Calculated properties

non-crystalline Zr0.9Al0.1O1.3N0.43 by r2SCAN+rVV10 (remark: a learned potential made the glass) => mean Born charge of Al 2.99 e, mean Born charge of N -3.28 e, mean Born charge of O -2.66 e, mean Born charge of Zr 5.08 e
amorphous Ta52Ba19Ti17Nb12 oxide by r2SCAN+rVV10 (remark: a learned potential made the glass) => mean Born charge of Ba 2.92 e, mean Born charge of Nb 5.61 e, mean Born charge of O -2.39 e, mean Born charge of Ta 5.99 e, mean Born charge of Ti 4.97 e
non-crystalline Se70As19Ge11 by r2SCAN+rVV10 (remark: a learned potential made the glass) => mean Born charge of As 1.66 e, mean Born charge of Ge 2.43 e, mean Born charge of Se -0.83 e
non-crystalline B62N29C9 (mass density 3.236 g cm⁻³) by r2SCAN+rVV10 (remark: a learned potential made the glass; the glass is under strong stress) => mean Born charge of B 1.33 e, mean Born charge of C -1.81 e, mean Born charge of N -2.24 e
amorphous La75Hf25 oxide by r2SCAN+rVV10 (remark: a learned potential made the glass) => mean Born charge of Hf 4.75 e, mean Born charge of La 4.12 e, mean Born charge of O -2.63 e
non-crystalline La2O3–PbO–HfO2–Bi2O3 (36.8 mol% La2O3, 27.9 mol% PbO, 25 mol% HfO2, 10.3 mol% Bi2O3) by r2SCAN+rVV10 (remark: a learned potential made the glass) => mean Born charge of Bi 3.60 e, mean Born charge of Hf 4.86 e, mean Born charge of La 4.19 e, mean Born charge of O -2.63 e, mean Born charge of Pb 2.70 e
non-crystalline SiO2-TeO2 (molar ratio 50:50) by r2SCAN+rVV10 (remark: a learned potential made the glass) => mean Born charge of O -1.92 e, mean Born charge of Si 3.57 e, mean Born charge of Te 4.07 e
amorphous Hf90Ba10 oxide by r2SCAN+rVV10 (remark: a learned potential made the glass) => mean Born charge of Ba 2.86 e, mean Born charge of Hf 4.88 e, mean Born charge of O -2.46 e
non-crystalline Se53Ge36P11 by r2SCAN+rVV10 (remark: a learned potential made the glass) => mean Born charge of Ge 2.22 e, mean Born charge of P 0.03 e, mean Born charge of Se -1.53 e
amorphous Sn74Si26 oxide by r2SCAN+rVV10 (remark: a learned potential made the glass) => mean Born charge of O -1.93 e, mean Born charge of Si 3.44 e, mean Born charge of Sn 3.99 e
non-crystalline In2O3–SnO2–WO3 (40.8 mol% In2O3, 36.6 mol% SnO2, 22.5 mol% WO3) by r2SCAN+rVV10 (remark: a learned potential made the glass) => mean Born charge of In 3.41 e, mean Born charge of O -2.12 e, mean Born charge of Sn 4.14 e, mean Born charge of W 5.68 e
non-crystalline Nb2O5–TeO2 (15.6 mol% Nb2O5, 84.4 mol% TeO2) by r2SCAN+rVV10 (remark: a learned potential made the glass) => mean Born charge of Nb 6.50 e, mean Born charge of O -2.36 e, mean Born charge of Te 4.51 e